r²SCAN run on SmNi4Sb2 (space group I4/mcm) finished: density = 9.23 g/cm³, energy above competing phases = 43 meV/atom, states at Fermi level = 0.56 per eV per atom
r2SCAN+rVV10 run on AgMgBeAlTe4 (space group I-4) finished: density = 4.90 g/cm³, energy above competing phases = 18 meV/atom, cohesive energy = 3.38 eV/atom
r²SCAN run on Cs2CuNbOTe3 (space group P2_1/c) finished: density = 4.61 g/cm³, energy above competing phases = 39 meV/atom, cohesive energy = 3.86 eV/atom
r²SCAN run on BeAl2SiO6 (space group P2_1/c) finished: density = 3.64 g/cm³, energy above competing phases = 48 meV/atom, cohesive energy = 6.39 eV/atom
r2SCAN+rVV10 run on TiH6C2P2O6 (space group P6_3) finished: density = 1.88 g/cm³, energy above competing phases = -7 meV/atom, cohesive energy = 4.97 eV/atom
GGA-PBEsol run on PrIr3B (space group Cm) finished: density = 15.68 g/cm³, energy above competing phases = 20 meV/atom, states at Fermi level = 0.55 per eV per atom
r²SCAN run on Ca2Ni7 (space group R-3m) finished: density = 6.51 g/cm³, energy above competing phases = -3 meV/atom, cohesive energy = 4.19 eV/atom, states at Fermi level = 0.72 per eV per atom
r²SCAN run on La2Pd2S (space group P-3m1) finished: density = 6.73 g/cm³, energy above competing phases = 270 meV/atom, cohesive energy = 5.02 eV/atom, states at Fermi level = 0.36 per eV per atom
r2SCAN+rVV10 run on CrGeO5 (space group Pc) finished: density = 4.87 g/cm³, energy above competing phases = 115 meV/atom, cohesive energy = 4.82 eV/atom
r2SCAN+D4 run on Lu2S3 (space group R-3m) finished: density = 6.19 g/cm³, energy above competing phases = 92 meV/atom [experiment: Lu2S3 (rhombohedral, R-3c): density 6.26 g/cm³ (298 K)]
r2SCAN+rVV10 run on Ba2YPaO6 (space group Fm-3m) finished: density = 6.80 g/cm³, energy above competing phases = 36 meV/atom, cohesive energy = 6.94 eV/atom
r²SCAN run on Nd(HF)(BF4)2F (space group P2_1/m) finished: density = 3.52 g/cm³, energy above competing phases = -9 meV/atom
GGA-PBEsol run on InP (space group Pa-3) finished: density = 5.26 g/cm³, energy above competing phases = 107 meV/atom, states at Fermi level = 0.00 per eV per atom [experiment: InP (F-43m): density 4.8 g/cm³ (given as specific gravity)]
r²SCAN run on Ca5Y4Ge10 (space group Pm) finished: density = 4.79 g/cm³, energy above competing phases = 21 meV/atom, cohesive energy = 4.26 eV/atom, states at Fermi level = 0.32 per eV per atom
r2SCAN+rVV10 run on TaNbO5 (space group Cm) finished: density = 6.07 g/cm³, energy above competing phases = 33 meV/atom, cohesive energy = 7.19 eV/atom
r²SCAN run on PbHf2O6 (space group P321) finished: density = 9.50 g/cm³, cohesive energy = 6.38 eV/atom